First-principles data

We ran HISS + transition-state theory with a kT/h prefactor on an O vacancy near the amorphous-Al2O3/bixbyite-In2O3(001) interface (1.2 Å into the amorphous Al2O3 from interface 1, total charge +2, reaction: H in the O vacancy + H on a nearby anion → the vacancy + H2) (remark: one path at one site in one model; the reactants have a lower arrangement; not checked against measurements) and found that its base-10 logarithm of the zero-point-corrected forward rate in s⁻¹ at 125 °C is 4.5 and its base-10 logarithm of the zero-point-corrected forward rate in s⁻¹ at 400 °C is 8.1.
When an In atom (with a share of the trapped electrons; neighbours O at 2.11, 2.26, 2.28 and 2.52 Å; nearest metal Ga at 2.64 Å; 2.87 Å from the defect) at interstitial H (charge -1; as a hydroxyl; nearest metals Ga at 2.4 Å, Ga at 2.4 Å, In at 2.6 Å, In at 2.7 Å and In at 2.9 Å) in amorphous phase of InGaZnO4 (3 K/ps quench) is calculated with r2SCAN (remark: a learned potential made the glass; metals trap two of the electrons, and in HSE06 such forms are almost never as stable as charge +1), the additional s electron count in the atom's sphere compared with its defect-free value is 0.20.
We ran optB88-vdW on rev-vdW-DF2 geometries on an ordered monolayer of the phosphonic acid C2H7O3P (R-PO(OH)2 → RPO3H* + ½ H2, R = ethyl) on unmodified cobalt (0001) (coverage 3.17 molecules nm⁻², 1 per surface cell) (remark: not checked against measurements; uncertain by about 0.2 μB) and found that its Δμ_spin of the ferromagnetic slab (coated − uncoated) is 0.0 μB per molecule.
When the coherent twin boundary on (111) in Ru (Fm-3m) is calculated with RPBE on r2SCAN geometries (remark: not checked against measurements), the fault energy per unit area is -222 mJ/m².
When the reaction F* + BF2* → BF3 (ligand's removal by a reducing agent's fragment; following BF3 → BF2* + F*; the grafted B is bonded to two W of the surface) on bare W(110) (1.13 nm² cell) is calculated with r2SCAN+rVV10, the ZPE correction to Ea is -0.01 eV and the ZPE correction to the reaction energy, with separated products as the final state is 0.05 eV.
When (Y, Ta)-codoped t-ZrO2 (P42/nmc) with dopants on 3.12% and 3.12% of cation sites, respectively (no applied stress, one SQS realization with cell contents Zr30YTaO64) is calculated with LDA (remark: not checked against measurements), the mean high-frequency relative permittivity is 5.58.
When a stack of MoSe2, WSe2 and WSe2 (bottom to top) in AbA BcB CaC stacking (sites lettered from the bottom, anions in capitals, strained to a common lattice) is calculated with LDA (remark: not checked against measurements), the valence band maximum with respect to the top-surface vacuum level is -5.184 eV and the CBM energy referenced to the top-surface vacuum level is -4.200 eV.
We ran r2SCAN+rVV10 on an O atom (in C6H18HfN3O3; bonded to 2 O) of the adsorbed product of the step O-Hf(NMe2)3* + O3 → O-Hf(NMe2)2(NMeCH2-OOOH)* (earlier: Hf(NMe2)4 binds at O-H and loses NMe2 as HNMe2) on hydroxylated monoclinic HfO2 (-111) facet with 2.3 terminal OH and 2.3 μ-OH groups per nm² (surface concentration Γ = 0.76 nm⁻²) (remark: the product may have lower forms) and found that its length of the shortest oxygen–oxygen bond is 1.40 Å, its upper end of the O–O bond-length range is 1.49 Å and its height above the topmost non-hydrogen atom of the adsorbate-free surface is 2.4 Å.
When the reaction Mo(CO)6 → Mo(CO)5* + CO at a full inhibitor layer of HCOOH (bound by HCOOH + OH* → CHO2* + H2O; 4.1 per nm²) on amorphous SiO2 with 4.1×10¹⁴ OH/cm² (1.45 nm² supercell, gas pressure 10 Pa) is calculated with transition-state theory on rev-vdW-DF2//r2SCAN+rVV10 (remark: not checked against measurements; an unconfirmed saddle; one patch of a glass that a learned potential made; the separated products may be too high; the slab has a lower form; with estimated vibrations), the log10 of the net turnover frequency in s⁻¹ at 150 °C, neglecting competing reactions is -13.2, the log10 of the net turnover frequency in s⁻¹ at 250 °C, neglecting competing reactions is -10.6 and the log10 of the net turnover frequency in s⁻¹ at 350 °C, neglecting competing reactions is -8.8.
When ZrTi2Ga4 (I4/mmm) (cell and coordinates from the r²SCAN meta-GGA) is calculated with r2SCAN, the ⟨vF⟩ is 4.24 ×10⁵ m/s.
When wurtzite GaN with Lu on 4.17% of the cation sites (stress-free, one quasi-random Ga46Lu2N48 cell) is calculated with r2SCAN+rVV10 (remark: not checked against measurements), the kt² is 2.1 %.
When an unsupported 8-cation-layer Hf0.5Zr0.5O2 (-101) slab cleaved from the monoclinic P21/c phase (layer-by-layer Hf/Zr alternation, 3 O per surface exchanged for F (2 F per O) in a 35 Å² cell) is calculated with r2SCAN+rVV10 (remark: not checked against measurements), the effective co-ordination number of cation layer 1, counting inwards from each face and averaging the two is 5.7, the effective co-ordination number of cation layer 2, counting inwards from each face and averaging the two is 7.2, the effective co-ordination number of cation layer 3, counting inwards from each face and averaging the two is 6.7 and the effective co-ordination number of cation layer 4, counting inwards from each face and averaging the two is 6.8.
We ran harmonic transition-state theory on optB88-vdW//rev-vdW-DF2 on Zn(C2H5)2* + MoF5* → Zn(C2H5)2F* + MoF4* on Mo(110) (remark: the same calculation in rev-vdW-DF2 missed its lab check on barriers; no saddle, as the path falls straight to the products) and found that its 200 °C forward rate constant per site at unit coverages, log10(k/s⁻¹) is 13.0, its 300 °C forward rate constant per site at unit coverages, log10(k/s⁻¹) is 12.9 and its 400 °C forward rate constant per site at unit coverages, log10(k/s⁻¹) is 12.8.
We ran transition-state theory on r2SCAN+rVV10 on the reaction [C2H5O]* + HfCl4 → Cl* + [C2H5O]HfCl3 at a full inhibitor layer of ethanol (bound by EtOH → C2H5O* + H*; 5.1 per nm²) on bare C54-phase TiSi2(001) (1.57 nm² supercell, gas pressure 10 Pa) (remark: not checked against measurements; the slab has a lower form; with estimated vibrations) and found that its log10 of the net turnover frequency in s⁻¹ at 150 °C, neglecting competing reactions is -5.2, its log10 of the net turnover frequency in s⁻¹ at 250 °C, neglecting competing reactions is -4.4 and its log10 of the net turnover frequency in s⁻¹ at 350 °C, neglecting competing reactions is -3.7.
When an In atom (neighbours O at 2.10, 2.14, 2.16, 2.18, 2.19 and 2.27 Å; nearest metal Ga at 3.10 Å; 3.06 Å from the defect) at interstitial H (charge +1; as a hydroxyl; nearest metals Ga at 2.4 Å, Ga at 2.5 Å, In at 2.6 Å, In at 2.9 Å and In at 3.1 Å) in amorphous indium gallium oxide with an atomic In:Ga ratio of 1:2 is calculated with r2SCAN (remark: not checked against measurements; a learned potential made the glass; without the cell's charged background, about 0.2 eV higher per unit of positive charge; with the core hole its sign may differ), the initial-state In 1s core-level binding energy shift relative to the In average in the defect-free film is -0.21 eV and the ΔEB(In 1s, initial state) with respect to the same site in the defect-free cell is -0.54 eV.
When the transition state of the gas-phase ligand exchange Rh(acac)3 + BH3 → RhH(acac)2 + BH2OC(CH3)(CHC(CH3)(O)) (singlet path, step 1 of 2; acac: acetylacetonate) is calculated with ωB97X-D3(BJ), the scissile Rh–O bond distance is 2.05 Å, the Mayer bond order of the reaction's scissile Rh–O bond is 0.58, the scissile B–H bond distance is 1.23 Å, the Mayer bond order of the reaction's scissile B–H bond is 0.82, the d(Rh–H) for the bond formed by the reaction is 2.26 Å and the Rh-H MBO (bond formed on reaction) is 0.16.
When planar-constrained hexagonal h-GaN with 12.5% of the cations replaced by Ca and 12.5% by Ti (no applied stress, one SQS realization with cell contents Ga36Ca6Ti6N48) is calculated with HSE06 on r2SCAN+rVV10 geometries (remark: this method missed its lab check), the computed Eg (counting any defect levels) is 2.52 eV.
When LaPdSn2 (Cmcm) (r²SCAN geometry, a < c < b setting) is calculated with r2SCAN + SOC, the ⟨vF⟩ is 6.58 ×10⁵ m/s.
When the gas-phase reaction Li(iPr-fmd) → Li + iPr-fmd (iPr-fmd: N,N'-diisopropylformamidinato) is calculated with a collision-limit estimate on PBE0-D3(BJ) (remark: not checked against measurements), the log₁₀ of the upper-bound high-pressure-limit rate coefficient in s⁻¹ at 200 °C is -22.8, the log₁₀ of the upper-bound high-pressure-limit rate coefficient in s⁻¹ at 300 °C is -15.8 and the log₁₀ of the upper-bound high-pressure-limit rate coefficient in s⁻¹ at 400 °C is -10.9.
When the reaction O-H* + Ru(EtCp)(dmpd) → O-Ru(dmpd)* + EtCpH (Ru(EtCp)(dmpd) = (2,4-dimethylpentadienyl)(ethylcyclopentadienyl)ruthenium) on amorphous Al2O3 with 7.2×10¹⁴ OH/cm² (slab cell with a surface area of 1.11 nm²) is calculated with optB88-vdW//r2SCAN+rVV10 (remark: not checked against measurements; one patch of a glass that a learned potential made; the slab has a lower form), the final-state energy with products adsorbed, relative to reactants at infinite separation is -0.13 eV, the reaction energy between isolated reactants and isolated products is 1.23 eV and the gaseous product desorption energy is 1.36 eV.
When the electron-induced dipolar dissociation of gaseous CClBrI into Br⁻ and CClI⁺ is calculated with CCSD(T)//ωB97X-D3(BJ) (remark: not checked against measurements), the thermochemical threshold at 0 K is 7.61 eV.
When polar o-ZrO2 co-doped with cation-site Al (6.25%) and anion-site F (3.12%) (unstressed, one Zr30Al2O62F2 SQS, +P to −P along the lowest unconstrained path located, 32 f.u. switched) is calculated with LDA (remark: not checked against measurements), the energy barrier for polarization reversal is 35.5 meV per formula unit.
We ran r2SCAN on an O atom (bonded to 4 In; 2.71 Å from the defect) at an O vacancy (charge +2; the missing O was bonded to 3 In and 1 Ga; nearest metals In at 2.2 Å, In at 2.3 Å, In at 2.4 Å, Ga at 2.4 Å and In at 3.1 Å) in amorphous In-Ga-Zn oxide (In:Ga:Zn = 4:1:1) (remark: such values missed their lab check; a learned potential made the glass) and found that its NQCC C_Q for ¹⁷O is 3.48 MHz and its EFG tensor asymmetry is 0.49.
When a short-circuited thin-film capacitor of (001)-oriented P4mm KNbO3 contacted by the IrO2 planes of two SrIrO3(001) electrodes (17 cation planes thick, ending in KO, cubic perovskite SrIrO3 strained to fit the film, abrupt single-domain model, planes counted from the interface that the polarization points away from) is calculated with r2SCAN+rVV10 (remark: not checked against measurements), the mean Bader charge per cation in cation plane 1 is 0.84 e, the mean Bader charge per cation in cation plane 2 is 2.85 e, the mean Bader charge per cation in cation plane 3 is 0.83 e, the mean Bader charge per cation in cation plane 4 is 2.87 e, the mean Bader charge per cation in cation plane 5 is 0.83 e and the mean Bader charge per cation in cation plane 6 is 2.87 e.